DFT results

A Ga atom (bonded to 4 O; 3.27 Å from the defect) at an O vacancy holding one H (charge -1; as H on metal; the missing O was bonded to 3 In and 1 Ga; nearest metals Ga at 1.9 Å, In at 2.6 Å, In at 2.7 Å, In at 3.1 Å and Ga at 3.2 Å) in InGaZnO4 in a low-density amorphous state at 5.53 g/cm³ was studied in r²SCAN (remark: such values missed their lab check; a learned potential made the glass; metals trap two of the electrons, and in HSE06 such forms are almost never as stable as charge +1; includes a lasting rearrangement of the glass), where its ⁷¹Ga quadrupole coupling constant (C_Q) equals -14.0 MHz and its asymmetry parameter η of the electric field gradient tensor equals 0.88.
an O adatom on Pt(111) was studied in r2SCAN+rVV10 (remark: the program warned about an electronic state), where its adatom–Pt bond length (shortest) at the most stable site equals 2.03 angstrom, its height above the topmost atom of the clean surface at the most stable adsorption site equals 1.13 angstrom, its Bader charge in the ground-state adsorption site equals -0.75 e, its magnitude of the adatom's Hirshfeld magnetic moment (spin only) at the lowest-energy site equals 0.00 μ_B and its E(hcp) − E(fcc) equals 0.526 eV.
the gas-phase ligand exchange NbF5 + Si2H6 → NbHF4 + SiH3SiH2F was studied in r2SCAN-D4//ωB97X-D3(BJ) (remark: not checked against measurements), where its enthalpic barrier at 298 K from infinitely separated reactants along the singlet reaction path equals 70.7 kJ mol⁻¹.
A vacancy neighboring substitutional Ge in silicon-I (charge -1, spin 3/2, about C3v symmetry, nucleus: Si with 4 Si at 2.36 to 2.37 Å, 2.36 Å from the atom with the most spin, mean of 6 alike) was studied in HSE (remark: the ground state is unsure; the isotropic part lacks core polarization), where its isotropic hyperfine constant a(²⁹Si) equals -3.78 MHz and its anisotropic ²⁹Si hyperfine constant b (A∥ = a + 2b) equals -1.30 MHz.